First-principles data

At the GGA-PBEsol level, As occupying Si sites at the coincidence-lattice interface of B20-structured CoSi(001) against N-terminated TiN(111) (one solute atom per 1.15 nm², matched at 6:15 surface cells, rotated by 0°, TiN strained by 1.5% and -2.4%) (remark: the same calculation in r2SCAN missed its lab check; an idealized interface, with no sites tried inside the TiN; the interface was relaxed in a higher electronic state) shows a Δ(2γ_int) per solute atom in the Rice-Wang model, solute on the CoSi fracture surface (negative = embrittling) of -0.93 eV. According to r²SCAN, Fe at the Mo/TiN coincidence phase boundary, (110) plane of Mo against the Ti-terminated (111) plane of TiN (one solute atom per 0.98 nm², matched at 14:13 surface cells, rotated by 0.8°, TiN strained by 0.2% and -2.7%) (remark: this method missed its lab check; an idealized interface, with no sites tried inside the TiN) has a Δ(2γ_int) per solute atom in the Rice-Wang model, solute on the TiN fracture surface (negative = embrittling) of 0.46 eV and a ΔW_sep/A, solute on the TiN fracture surface of 0.07 J m-2. According to r²SCAN, Be at the Σ3 (111)[1-10] symmetric tilt grain boundary in fcc Cu (one solute atom per 0.66 nm²) (remark: only its sign was checked against measurements) has a solute-induced change in the work of separation per solute atom in the Rice-Wang model, solute staying where cleavage leaves it (negative = embrittling) of 0.11 eV and a change in work of separation per unit area (solute left in its as-cleaved position) of 0.03 J m-2. At the RPBE level, Co at the Σ7 symmetric tilt GB with (321) boundary plane and [-111] rotation axis in fcc Ir (one solute atom per 0.83 nm²) (remark: only its sign in r2SCAN was checked against measurements) shows a Δ(2γ_int) per solute atom in the Rice-Wang model, solute at its most stable site on either fracture surface (negative = embrittling) of -0.46 eV. At the r²SCAN level, Cl substituting for Si at the coincidence interface of tetragonal MoSi2(110) with TiN(001) (one solute atom per 1.06 nm², matched at 6:12 surface cells, rotated by 1.7°, TiN strained by 2.7% and -3.8%) (remark: this method missed its lab check; an idealized interface, with no sites tried inside the TiN) shows a Δ(2γ_int) per solute atom in the Rice-Wang model, solute on the TiN fracture surface (negative = embrittling) of -2.60 eV and a ΔW_sep/A, solute on the TiN fracture surface of -0.39 J m-2. According to r²SCAN, Ru substituting for Si at the coincidence interface of C54 TiSi2(001) with Si-terminated 3C-SiC(111) (one solute atom per 0.59 nm², matched at 3:7 surface cells, rotated by 10.7°, SiC strained by 1.6% and 1%, with a the shortest axis and c the longest) (remark: this method missed its lab check; an idealized interface, with no sites tried inside the SiC; may depend strongly on the coverage; includes a transfer of charge that parted faces wouldn't have) has a Δ(2γ_int) per solute atom in the Rice-Wang model, solute on the SiC fracture surface (negative = embrittling) of 2.88 eV and a ΔW_sep/A, solute on the SiC fracture surface of 0.78 J m-2. According to RPBE, Bi at a Σ3(110) twist GB in bcc Mo (one solute atom per 0.84 nm²) (remark: only its sign in r2SCAN was checked against measurements) has a Δ(2γ_int) per solute atom in the Rice-Wang model, solute at its most stable site on either fracture surface (negative = embrittling) of -3.76 eV. At the RPBE level, Ga at the coincidence heterointerface formed by Ta-terminated trigonal Ta2N(0001) and Cu(111) (one solute atom per 0.72 nm², matched at 13:9 surface cells, rotated by 13.9°, Ta2N strained by -1.2% and -1.2%) (remark: the same calculation in r2SCAN missed its lab check; an idealized interface, with no sites tried inside the Ta2N; the conductor would break within itself first) shows a Δ(2γ_int) per solute atom in the Rice-Wang model, solute on the Cu fracture surface (negative = embrittling) of -0.22 eV. At the r²SCAN level, Ir-site Sn at the [1-10] symmetric tilt Σ3 (112) grain boundary in CsCl-type IrAl (one solute atom per 0.88 nm²) (remark: not checked against measurements) shows a Δ(2γ_int) per solute atom in the Rice-Wang model, solute at its most stable site on either fracture surface (negative = embrittling) of -4.74 eV, a change in ideal work of separation per area, solute in its most stable free-surface site on either side of -0.86 J m-2 and a ΔE_seg,surf vs substitutional site in bulk IrAl, most stable site on either fracture surface, negative if bound of -6.35 eV. At the RPBE level, tin segregated at the Cu(111)∥W(110) coincidence interface (one solute atom per 1.11 nm², matched at 10:8 surface cells, rotated by 5.3°, W strained by -0.3% and -2.3%) (remark: the same calculation in r2SCAN missed its lab check; an idealized interface, with no sites tried inside the W; the conductor would break within itself first) shows a Δ(2γ_int) per solute atom in the Rice-Wang model, solute on the Cu fracture surface (negative = embrittling) of -0.86 eV. According to r²SCAN, substitutional Si on Ru sites at the RuAl(110)/O-terminated α-quartz SiO2(0001) coincidence interface (one solute atom per 1.26 nm², matched at 10:6 surface cells, rotated by 0°, SiO2 strained by 1.1% and -1%) (remark: this method missed its lab check; an idealized interface, with no sites tried inside the SiO2; the partner has distorted; may not be fully relaxed; the host has moments that may be an artifact; the interface was relaxed in a higher electronic state; the conductor would break within itself first; the fracture surfaces are metastable; the bare oxygen-rich face may have a lower form) has a Δ(2γ_int) per solute atom in the Rice-Wang model, solute on the RuAl fracture surface (negative = embrittling) of 0.10 eV and a ΔW_sep/A, solute on the RuAl fracture surface of 0.01 J m-2. At the GGA-PBEsol level, interfacial Mo in the Ir(111)/Si3N4(0001) coincidence interface (beta polymorph of Si3N4) (one solute atom per 1.60 nm², matched at 25:3 surface cells, rotated by 30°, Si3N4 strained by 3.2% and 3.2%) (remark: the same calculation in r2SCAN missed its lab check; an idealized interface, with no sites tried inside the Si3N4; the fracture surfaces are metastable; includes a transfer of charge that parted faces wouldn't have) shows a Δ(2γ_int) per solute atom in the Rice-Wang model, solute on the Si3N4 fracture surface (negative = embrittling) of 2.89 eV.